Calculated properties

Within r2SCAN+rVV10, an O atom (in O3; bonded to O, and to C of the surface) of reacted O3 (turned into CH3O3 (with CH3 from the slab, on Si)) on amorphous SiO2 with 2.1 OSiMe3 and 2.1 OH per nm² (coverage 0.69 per nm²) (remark: one small patch, and a learned potential made the glass; the surface is metastable, as it has a lower form; other products may be lower) is found to have a bond length O-O of 1.42 Å, a bond length O-C (to the surface) of 1.43 Å and a height above the adsorbate-free surface's top heavy atom of 0.1 Å.